DFT results

NaGaAs [C2/m]; r2SCAN (remark: doubtful: the gap is so narrow that the bands may be crossed or inverted); theoretical bandgap energy: 0.10 eV
LaAsO4 [I41/a]; PBEsol; V/N: 13.3 Å³/atom
C6H11I3N2O [P2_1/c, monoclinic]; r2SCAN; lowest optical phonon frequency at Γ (imaginary shown as negative): 10.66 cm^-1
B2 Ba2 Co1 O6 [R-3m, rhombohedral], under biaxial strain of +1.2% in the (0001) plane; LDA; magnetic moment per atom: 0.27 μB/atom